Simulation summary

Q: What does r2SCAN on r2SCAN+rVV10 geometries give for a substrate-free ultrathin film of anatase-type TiO₂ (parent space group I41/amd, (112) orientation, 6 cation layers) (surface excess of 1 O per 29 Å² on each side, as peroxo species) (remark: not checked against measurements; these methods wrongly put other TiO2 phases below rutile)?
A: The E − E(bulk P42/mnm rutile + free O₂) at 0 K is 324.5 meV per cation and the relative energy of the corresponding bulk phase (bulk rutile, P42/mnm, taken as zero) is -42.5 meV per cation.